HSE06 on r2SCAN geometries run on InGaZnO4 (amorphous, quench rate = 3 K/ps), O atom (bonded to 3 In and 1 Ga at 1.88 to 2.31 Å), defect-free quenched configuration #5 (remark: such values missed their lab check; a learned potential made the glass) finished: NQCC C_Q for ¹⁷O = 2.86 MHz